Calculated properties

Task: estimate the LDA result for CdGe3I8 (R-3m) (remark: doubtful: it includes the strain energy of another functional's geometry).
Answer: E_form -0.71 eV/atom

Q: What does HSE06 give for LiLaAg2 intermetallic (#166)?
A: The E_form is -0.23 eV/atom.

Q: What does optB88-vdW give for Rb2SnGeSbBi (#8) (remark: doubtful: it includes the strain energy of another functional's geometry)?
A: The E_form is -0.36 eV/atom.

Task: estimate the r2SCAN+D3(BJ)-ATM+SOC result for ordered In0.8Al0.2N (#119).
Answer: E_form -0.38 eV/atom

Task: estimate the r2SCAN+rVV10 result for ZrW2S2Se4 (#164).
Answer: E_form -0.75 eV/atom

Task: estimate the TPSS result for RuPt2 intermetallic (#139) (remark: doubtful: it includes the strain energy of another functional's geometry).
Answer: E_form 0.15 eV/atom

Q: What does BEEF-vdW give for Pd3TeSe5 (#156)?
A: The E_form is -0.23 eV/atom.

Q: What does HSE06 give for AgBiF4 (I41/amd)?
A: The E_form is -2.00 eV/atom.

Q: What does SOGGA give for ordered LiTa0.5Nb0.5O3 (#44) (remark: doubtful: it includes the strain energy of another functional's geometry)?
A: The E_form is -2.56 eV/atom.

Q: What does r2SCAN+SOC give for Ba3Cd3SbAs2H3 (R3)?
A: The E_form is -0.79 eV/atom.

Task: estimate the r2SCAN result for YHfPt4Si2 (yttrium hafnium platinum silicide) (#187).
Answer: E_form -1.11 eV/atom

Task: estimate the PET-MAD-S 1.6 (machine-learned potential) result for Hf2ZrS2Se4 (#12) (remark: doubtful: it includes the strain energy of another functional's geometry).
Answer: E_form -1.65 eV/atom

Task: estimate the PBEsol result for Mg2CdZn3O6 (magnesium cadmium zinc oxide) (#156).
Answer: E_form -1.76 eV/atom

Q: What does r2SCAN give for ordered Sn0.4Ge0.6 (#160)?
A: The E_form is 0.05 eV/atom.

Q: What does PBEsol give for Zn2CdAl2 intermetallic (#139)?
A: The E_form is 0.12 eV/atom.

Task: estimate the r2SCAN+D3(BJ)-ATM result for ordered ScRhTe0.25S0.75 (#215).
Answer: E_form -1.18 eV/atom

Task: estimate the r2SCAN+SOC result for ScZrSi4 (F-43m).
Answer: E_form -0.24 eV/atom

Task: estimate the r2SCAN-L result for AgPtCu intermetallic (#129).
Answer: E_form -0.07 eV/atom

Task: estimate the BLYP result for Sc8CoIr intermetallic (#2) (remark: doubtful: it includes the strain energy of another functional's geometry).
Answer: E_form -0.37 eV/atom

Task: estimate the r2SCAN result for CrB3 (chromium boride) (#166).
Answer: E_form -0.19 eV/atom

Q: What does AM05 give for MnFe2Al3 intermetallic (#123)?
A: The E_form is -0.33 eV/atom.

Q: What does r2SCAN give for BAl3P3As (Pmm2)?
A: The E_form is -0.44 eV/atom.

Task: estimate the r2SCAN result for Au6Pd (P4/mmm).
Answer: E_form -0.01 eV/atom

Task: estimate the LDA result for ordered HfGa0.5Al0.5 (#225).
Answer: E_form -0.25 eV/atom

Task: estimate the HSE06 result for Ti3Mo (Cmcm).
Answer: E_form 0.01 eV/atom

Task: estimate the r2SCAN+rVV10 result for ScRhPdCd intermetallic (#216).
Answer: E_form -0.73 eV/atom

Task: estimate the LDA result for Pt8Ga intermetallic (#139) (remark: doubtful: it includes the strain energy of another functional's geometry).
Answer: E_form -0.18 eV/atom

Q: What does r2SCAN give for Co2AlSi (cobalt aluminum silicide) (#225)?
A: The E_form is -0.53 eV/atom.

Task: estimate the HSE06 result for KIn2 (Imma).
Answer: E_form -0.17 eV/atom

Task: estimate the LDA result for V3GaO6 (vanadium gallium oxide) (#146) (remark: doubtful: it includes the strain energy of another functional's geometry).
Answer: E_form -2.43 eV/atom

Task: estimate the HSE06 result for SrAg2Se2 (strontium silver selenide) (#139).
Answer: E_form -0.94 eV/atom

Q: What does PET-OMat-S (machine-learned potential) give for MgRhCuSn intermetallic (#216)?
A: The E_form is -0.32 eV/atom.